{"formula": "InGaZnO4 in the amorphous phase", "case": "O atom (of those within 4 Å) whose 1s level changes most at an O vacancy (charge 0)", "xc": "r2SCAN with a full core hole", "remark": "such values missed their lab check; a learned potential made the glass; some sites may ionize in a larger cell; some sites include a lasting rearrangement of the glass", "intensity-weighted mean energy of the O K-edge absorption from 528 to 548 eV, averaged over the 4 sites bonded to 1 indium and 2 gallium atoms, with 1 eV broadening and calibration to the measured peak of ZnO [eV]": 538.65, "spectral center of mass of the oxygen K-edge XAS within 528–548 eV, after 1 eV broadening and alignment to the measured ZnO peak, mean over the 7 oxygen sites whose bonded neighbors are 1 indium, 1 gallium and 1 zinc [eV]": 538.44, "spectral center of mass of the oxygen K-edge XAS within 528–548 eV, after 1 eV broadening and alignment to the measured ZnO peak, mean over the 5 oxygen sites whose bonded neighbors are 1 indium, 1 gallium and 2 zinc [eV]": 538.49, "intensity-weighted mean energy of the O K-edge absorption from 528 to 548 eV, averaged over the 4 sites bonded to 1 indium and 3 zinc atoms, with 1 eV broadening and calibration to the measured peak of ZnO [eV]": 538.28, "avg. O K-edge XAS ΔE_onset (64 sites, ref. same atom without defect) [eV]": -0.23, "O K-edge absorption onset shift relative to the same atom without the defect, minimum over 64 sites [eV]": -1.11}
{"formula": "a-InGaZnO (In:Ga:Zn = 2:1:2)", "case": "O atom (of those within 4 Å) whose 1s level changes most at an O vacancy (charge 0)", "xc": "r2SCAN with half a core hole", "remark": "such values missed their lab check; a learned potential made the glass; some sites may ionize in a larger cell", "center of gravity of the O K-edge absorption from 528 to 548 eV (mean of 16 sites, 1 eV broadening, energy scale calibrated to the measured ZnO peak) [eV]": 538.75, "min E_centroid across 16 sites for O K-edge XAS (528–548 eV, 1 eV broadening, calibrated on the measured ZnO peak) [eV]": 538.15, "maximum over 16 sites of the intensity-weighted mean energy of the O K-edge absorption in the 528–548 eV range, with 1 eV broadening and calibration to the measured ZnO peak [eV]": 539.44, "O K-edge NEXAFS centroid variability between sites (1 SD, n = 16) [eV]": 0.36, "intensity-weighted mean energy of the O K-edge absorption from 528 to 548 eV, averaged over the 4 sites bonded to 2 gallium and 1 zinc atoms, with 1 eV broadening and calibration to the measured peak of ZnO [eV]": 539.06, "intensity-weighted mean energy of the O K-edge absorption from 528 to 548 eV, averaged over the 4 sites bonded to 2 indium and 2 zinc atoms, with 1 eV broadening and calibration to the measured peak of ZnO [eV]": 538.57}